DFT results

orthorhombic cesium lanthanum fluoride (Cs2LaF5) [Pnma, no. 62] was studied in PBE0 (remark: the crystal is unstable), where its steam hydrolysis energy ΔE for HF evolution equals 0.88 eV per HF.